Simulation summary

BaRuIrAs₂ (No. 119) by DFT-PBEsol -> lowest optical-branch frequency at the BZ center (negative for an imaginary mode) 77.33 cm-1
Rh₄InSn₆ (No. 121) by DFT-PBEsol -> lowest optical-branch frequency at the BZ center (negative for an imaginary mode) 30.44 cm-1
Nb₂FePd (No. 123) by DFT-PBEsol -> lowest optical-branch frequency at the BZ center (negative for an imaginary mode) 109.2 cm-1
CdAt2 (R-3m) by PET-MAD-S 1.6+D3(BJ) (machine-learned potential) -> lowest optical-branch frequency at the BZ center (negative for an imaginary mode) 39.27 cm-1
Mg₂FeGa₃ (No. 194) by DFT-r2SCAN (remark: doubtful) -> lowest optical-branch frequency at the BZ center (negative for an imaginary mode) 64.96 cm-1
CsK₂Br₃ (No. 71) by PET-OMat-S (machine-learned potential) -> lowest optical-branch frequency at the BZ center (negative for an imaginary mode) 37.40 cm-1
Pt₃Cu₄ (No. 139) by MEAM (force field) -> lowest optical-branch frequency at the BZ center (negative for an imaginary mode) 53.24 cm-1
CaScCuSe₃ (No. 11) by DFT-PBEsol -> lowest optical-branch frequency at the BZ center (negative for an imaginary mode) 59.55 cm-1
RuCo₅Ni (No. 160) by PET-OMat-S (machine-learned potential) -> lowest optical-branch frequency at the BZ center (negative for an imaginary mode) 63.92 cm-1
BaTeSe₂ (No. 15) by DFT-r2SCAN -> lowest optical-branch frequency at the BZ center (negative for an imaginary mode) 45.84 cm-1
In₅Sn₂ (No. 12) by DFT-PBEsol -> lowest optical-branch frequency at the BZ center (negative for an imaginary mode) 34.78 cm-1
Ga₃Al₂N₂P₃ (No. 119) by DFT-PBEsol -> lowest optical-branch frequency at the BZ center (negative for an imaginary mode) 80.85 cm-1
Rh₃Ni₇ (No. 12) by DFT-PBEsol -> lowest optical-branch frequency at the BZ center (negative for an imaginary mode) 106.8 cm-1
Ag2GeTe3 (Cc) by DFT-PBEsol -> lowest optical-branch frequency at the BZ center (negative for an imaginary mode) 22.07 cm-1
Ni₃Sb (No. 139) by DFT-PBEsol -> lowest optical-branch frequency at the BZ center (negative for an imaginary mode) 100.7 cm-1
BaTiBi₃ (No. 194) by DFT-PBEsol -> lowest optical-branch frequency at the BZ center (negative for an imaginary mode) 36.49 cm-1